diamond cubic silicon, Scᵢ, in its lowest form at each charge
functional: HSE06
remark: a charge isn't stable at this strain
ε(+3/+2) − E_VBM at -2% (001) biaxial strain, lowest-energy orientation: -0.045 eV
ε(+3/+2) − E_VBM at +2% (001) biaxial strain, lowest-energy orientation: -0.073 eV

solid Al2(NiPr2)2H4, molecular crystal, space group C2/c, 2 formula units per primitive cell
functional: rev-vdW-DF2
average Al–N bond length: 1.979 angstrom
minimum intermolecular H–H distance: 2.27 angstrom
shortest intermolecular C···H distance: 2.89 angstrom
minimum intermolecular C–C distance: 3.51 angstrom

θ-CuAl₂ with W substituted on Cu sites at the (101)[010] symmetric tilt grain boundary, substituting for Cu on the boundary plane, one solute atom per 0.92 nm²
functional: r2SCAN
remark: not checked against measurements; a lower structure of the clean boundary exists
bulk-to-segregation-site energy difference for the solute, substitutional in bulk CuAl₂ as reference (negative = exothermic segregation): -0.13 eV

bare Ru(0001) slab, benzoic acid adsorbed, 1.01 nm² cell, gas at 10 Pa
functional: transition-state theory on rev-vdW-DF2//r2SCAN+rVV10
remark: this method missed its lab check on desorption
log10(θ) at adsorption-desorption equilibrium for the intact molecule, 250 °C, reactions ignored: 0.0

layer of adsorbed NO on the Al-terminated γ-TiAl(110) slab, 1.37 nm² cell
functional: rev-vdW-DF2
remark: not checked against measurements; at best metastable in rev-vdW-DF2; a structure isn't fully relaxed
average E_ads at 11.0 adsorbates/nm², negative for exothermic adsorption: -2.75 eV

benzaldehyde adsorbed on amorphous Si3N4 with 4.3 NH2 and 4.3 NH per nm², coverage 0.86 per nm², intact
functional: HSE06-D3//r2SCAN+rVV10
remark: not checked against measurements; one small patch, and a learned potential made the glass; the surface is metastable, as it has a lower form; at best metastable, as a reacted form is lower in r2SCAN+rVV10
adsorption energy, defined as E(adsorbate/surface) − E(surface) − E(free adsorbate): -0.87 eV

cubic boron nitride, Nᵢ, charge +1, spin 1, about D2d symmetry
functional: DD-PBE0 on HSE06 geometries
remark: such values missed their lab check; not corrected for spin contamination
axial ZFS DSS from the spin-spin interaction alone: 7758 MHz
spin-spin ZFS parameter abs(ESS): 0.00 MHz

Y,Ce-codoped polar orthorhombic (Pca2_1) ZrO₂ with Y on 6.25% and Ce on 3.12% of the cation sites and compensating vacancies on 1.56% of the O sites, stress-free, one quasi-random Zr29Y2CeO63 cell, uniform polarization reversal through the tetragonal structure
functional: PBEsol
remark: not checked against measurements
switching barrier Eb: 30.4 meV per formula unit
ΔE between final and initial polarization states, E_final − E_initial, with dopants kept on their original sites: 21.4 meV per formula unit
Ps along c (ΔP/2): 46.1 μC/cm2

amorphous InGaZnO4 of low density (5.24 g/cm³), O atom (bonded to 2 In and 1 Ga; 3.19 Å from the defect) at interstitial H (charge +1; as a hydroxyl; nearest metals Ga at 2.5 Å, Zn at 2.5 Å, Zn at 2.9 Å, In at 3.1 Å and In at 3.4 Å)
functional: r2SCAN
remark: such values missed their lab check; a learned potential made the glass
C_Q (e²qQ/h) of ¹⁷O: 4.73 MHz
electric-field-gradient (EFG) asymmetry η: 0.52

amorphous In-Ga oxide (In:Ga = 1:1), O atom (bonded to 3 In at 2.06 to 2.19 Å), defect-free, quenched sample 1
functional: HSE06 on r2SCAN geometries
remark: such values missed their lab check; a learned potential made the glass
C_Q (e²qQ/h) of ¹⁷O: 5.12 MHz

a C vacancy near the interface of SiO2 on the polar faces of 4H-SiC, 1.3 Å into the 4H-SiC from interface 1, the Si face, (0001), of 4H-SiC against SiO2, at a site bonded to 4 Si
functional: r2SCAN
remark: one site in one model; the defect moves or rebonds away from this site; includes a wider rearrangement of the stack; the same calculation in HSE06 missed its lab check
disproportionation energy U_eff for 2 D^q → D^(q+1) + D^(q−1), q = +1: 0.18 eV
disproportionation energy U_eff for 2 D^q → D^(q+1) + D^(q−1), q = 0: 1.13 eV

4H-SiC in P63mc, interstitial Co, net spin 2 μB at charge +1 and 1 μB at charge 0, in a metastable form at charge 0
functional: r2SCAN
remark: one charge is never the lowest (negative U); one vibration describes it poorly; such barriers missed their lab check, and real ones can be far lower
classical hole-capture energy barrier from the crossing of the configuration-coordinate curves, initial charge 0: 0.99 eV

H⁻ production by DEA to gas-phase AlH(OH₂) with Al(OH₂) as the neutral fragment
functional: CCSD(T)//ωB97X-D3(BJ)
remark: not checked against measurements; a structure keeps a stray imaginary mode
thermochemical threshold at 0 K: 2.39 eV

amorphous SiO2 with 4.1 OH per nm², surface Si atom (bonded to 3 O, and to O of the adsorbate; 1.3 Å below the adsorbate-free surface's top heavy atom) beside reacted acetone (inserted into a surface Si-O bond), coverage 0.69 per nm²
functional: PBEsol ΔSCF on r2SCAN+rVV10 geometries
remark: its lab check passed, but had no case like this; one small patch, and a learned potential made the glass; the surface is metastable, as it has a lower form; other products may be lower
EB(Si 2p3/2) (adsorbate-free surface E_vac = 0, calibrated to one experimental line): 108.76 eV
XPS chemical shift of Si 2p3/2 from the substrate component: 0.17 eV

CCCC on Si-terminated NbSi₂(101̄2)
functional: rev-vdW-DF2
closest C(ads)–Si(surf) contact: 1.81 angstrom
closest C(ads)–Nb(surf) contact: 2.24 angstrom
length of the longest C-C bond within the adsorbed species: 1.48 angstrom

Ir(111)-(2×2) with 0.25 ML of O in fcc sites, Ru atom (bonded to 4 O) of intact adsorbed RuO4, coverage 0.98 per nm²
functional: RPBE ΔSCF on r2SCAN+rVV10 geometries
remark: its lab check passed, but had no case like this; its calibration, in a metal, may not carry over; a bond of the surface opens; less sure for a transition metal in a compound
Ru 3d5/2 core-electron binding energy (CEBE) from EF on a scale anchored to one measured line: 282.26 eV

F⁻ production by DEA to gas-phase HfF(NH₂) with Hf(NH₂) as the neutral fragment
functional: PBE0-D3(BJ)//ωB97X-D3(BJ)
remark: not checked against measurements; the spin-orbit correction may lower a closed shell slightly too much
thermochemical threshold at 0 K: 3.49 eV

α-GeSe in Pnma, interstitial O
functional: DD-RSH-CAM
d_min(O–Ge), q = 0: 1.73 angstrom
d_min(O–Ge), q = -2: 1.88 angstrom

Si_Ni substitutional defect at the (101) twin boundary of MnP-type NiSi, 0.99 solute atoms per nm²
functional: r2SCAN
remark: a lower structure may exist
closest Si-Ni approach: 2.28 angstrom
shortest Si–Si interatomic distance: 2.52 angstrom
Bader-analysis charge state of the silicon solute (negative = electrons gained): 0.20 e
normal expansion relative to the clean grain boundary: 0.04 angstrom

hydroxyl-terminated wurtzite ZnO(0001) with bridging OH at a surface density of 5.6 nm⁻², Ga atom (in C2H6GaO; bonded to O and C, and to 2 O of the surface) of the adsorbed product of the step O-GaEt2* + H2O → O-GaEt(OH)* + C2H6 (earlier: GaEt3 binds at O-H and loses Et as C2H6), coverage 0.92 per nm²
functional: r2SCAN on r2SCAN+rVV10 geometries
remark: the slab has an unscreened polarization field; the product may have lower forms
Ga Bader charge (ground state): 1.67 e
final-state Bader charge of Ga, including the core-hole charge: 2.00 e
Bader electrons gained by the adsorbate upon core-hole creation (overestimates the charge transfer): 0.34

Ta(NH₂)Cl* → Ta(HCl)(NH)* on the N-terminated ε-TaN(101̄1) surface
functional: RPBE//rev-vdW-DF2
activation barrier relative to the adsorbed reactant: 3.09 eV

unsupported (100) nanosheet comprising 6 cationic layers of m-Hf₀.₅Zr₀.₅O₂ (P21/c), Hf and Zr in alternate planes, with 2 H2O taken up on each face per 27 Å² cell
functional: one-shot HSE06 on r2SCAN+rVV10 orbitals and geometries
remark: this method missed its lab check; sensitive to the arrangement of H; the k-mesh can miss a band edge
average bulk-referenced IP of the two surfaces: 7.49 eV

amorphous Ga-Zn oxide (Ga:Zn = 5:1), O atom (bonded to 3 Ga; 3.16 Å from the defect) at an O vacancy (charge +2; the missing O was bonded to 3 Ga and 1 Zn; nearest metals Ga at 2.1 Å, Ga at 2.3 Å, Ga at 2.8 Å, Zn at 2.9 Å and Ga at 3.1 Å)
functional: LAK on r2SCAN geometries
remark: such values missed their lab check; a learned potential made the glass; includes a lasting rearrangement of the glass
C_Q (e²qQ/h) of ¹⁷O: 4.77 MHz

wurtzite aluminum nitride, Re_Al, neutral, averaged over directions
functional: r2SCAN + T-matrix and Boltzmann transport
remark: this method missed its lab check
lattice thermal conductivity κL (300 K, 1e17 defects/cm³): 340 W m⁻¹ K⁻¹
phononic thermal conductivity at 300 K with 1 × 10¹⁸ defects per cubic centimeter: 315 W m⁻¹ K⁻¹
lattice heat conductivity for 1 × 10¹⁹ defects per cubic centimeter at 300 K: 230 W m⁻¹ K⁻¹
phonon thermal conductivity at 300 K and a defect density of 1 × 10²⁰ cm⁻³: 100 W m⁻¹ K⁻¹
lattice thermal conductivity κL (300 K, 1e21 defects/cm³): 26.2 W m⁻¹ K⁻¹

unsupported (1̄11) nanosheet comprising 4 cationic layers of m-HfO₂ (P21/c), bare
functional: HSE06 on r2SCAN+rVV10 geometries
remark: not checked against measurements; the k-mesh can miss a band edge
energy from the valence band maximum to the vacuum level (average of both surfaces): 7.54 eV
electron affinity χ (two-surface average): 2.16 eV
theoretical E_gap (counting any surface states): 5.38 eV

a Si dangling bond (backed by three O) near the interface of SiO2 on Si(001) (model 2), 2.6 Å into the amorphous SiO2 from interface 1, total charge 0, reaction: Si-H + HF → Si-F + H2
functional: HSE06
remark: one path at one site in one model; not checked against measurements
E(initial) w.r.t. isolated passivated site (q = 0) + gas-phase HF: -0.14 eV
transition-state energy relative to the isolated neutral passivated site and gas-phase HF: 1.51 eV
final-state energy minus the summed energies of the separate neutral passivated site and gas-phase HF molecule: -1.24 eV
ΔE_rxn (separated reactants → separated products): -1.30 eV

gas-phase dissociative attachment (e + Fe(C₂H₄)(CO)₄ → CO + Fe(C₂H₄)(CO)₃⁻)
functional: r2SCAN-D4//ωB97X-D3(BJ)
remark: not checked against measurements; the double hybrid and the other functionals disagree
thermochemical threshold at 0 K: -0.58 eV

orthorhombic antipolar HfO₂ (space group No. 61, Pbca) containing gadolinium on 12.5% of its cation sites and charge-balancing oxygen vacancies on 3.12% of its O sites, stress-free, one quasi-random Hf28Gd4O62 cell
functional: r2SCAN+rVV10
Gd effective coordination number: 6.7
mean bond distance of Gd to its bonded neighbours: 2.314 angstrom
Hf effective coordination number: 6.6
mean bond distance of Hf to its bonded neighbours: 2.127 angstrom
O effective coordination number: 3.4
mean bond distance of O to its bonded neighbours: 2.139 angstrom

paired tungsten and selenium vacancies on adjacent sites in freestanding monolayer 2H-WSe₂
functional: r2SCAN+rVV10
remark: such values missed their lab check
donor level (+1/0) above Ev: -0.11 eV
donor level (+1/0) below Ec: 1.81 eV
CTL (+1/0) w.r.t. vacuum: -5.45 eV
acceptor level (0/-1) above Ev: 0.90 eV
acceptor level (0/-1) below Ec: 0.80 eV
CTL (0/-1) w.r.t. vacuum: -4.45 eV

carbon (C) in Fd3̄m, No. 227, Cᵢ–Cᵢ complex, charge +1, spin 1/2, about C2h symmetry, nucleus: C with 3 C at 1.33 to 1.35 Å, part of the defect and with the most spin, mean of 2 alike
functional: r2SCAN on HSE06 geometries
remark: in a test radical the isotropic part was over 25% off the all-electron value
¹³C isotropic hyperfine parameter a_iso: 51.3 MHz
¹³C anisotropic hyperfine parameter b (A∥ = a + 2b): 39.3 MHz

gas-phase dissociative electron attachment e⁻ + Sn(O)Me → SnMe + O⁻
functional: r2SCAN-D4//ωB97X-D3(BJ)
remark: not checked against measurements
thermochemical threshold at 0 K: 2.46 eV

isolated Mo adatom on two pseudomorphic W layers grown on Mo(110)
functional: PBEsol
remark: the same calculation in r2SCAN+rVV10 missed its lab check on metal adatoms; the added element's arrangement is assumed
ΔE_ads from the free atom (negative = exothermic): -6.104 eV